* isolated system of one neutral fluorine atom and one neutral argon atom, lowest unrestricted SCF solution located: scalar-relativistic r2SCAN ⟨S²⟩ at 0.8 Å 0.75, ⟨S²⟩ at 0.9 Å 0.75, ⟨S²⟩ at 1 Å 0.75, ⟨S²⟩ at 1.1 Å 0.75, ⟨S²⟩ at 1.2 Å 0.75, ⟨S²⟩ at 1.3 Å 0.75
* an isolated pair of neutral As and Br atoms, lowest electronic state found, spin-unrestricted: scalar-relativistic r2SCAN ⟨S²⟩ at 0.25 Å 2.00, ⟨S²⟩ at 0.3 Å 0.00, ⟨S²⟩ at 0.35 Å 0.00, ⟨S²⟩ at 0.4 Å 0.00, ⟨S²⟩ at 0.45 Å 0.00, ⟨S²⟩ at 0.5 Å 0.00
* isolated system of one neutral arsenic atom and one neutral tungsten atom, lowest unrestricted SCF solution located: scalar-relativistic r2SCAN ⟨S²⟩ at 1.4 Å 3.77, ⟨S²⟩ at 1.5 Å 3.76, ⟨S²⟩ at 1.6 Å 3.77, ⟨S²⟩ at 1.8 Å 3.79, ⟨S²⟩ at 2 Å 3.86, ⟨S²⟩ at 2.2 Å 4.12
* an isolated pair of neutral V and Pt atoms, lowest electronic state found, spin-unrestricted: scalar-relativistic r2SCAN ⟨S²⟩ at 0.7 Å 3.77, ⟨S²⟩ at 0.8 Å 3.78, ⟨S²⟩ at 0.9 Å 3.78, ⟨S²⟩ at 1 Å 3.78, ⟨S²⟩ at 1.1 Å 3.78, ⟨S²⟩ at 1.2 Å 3.77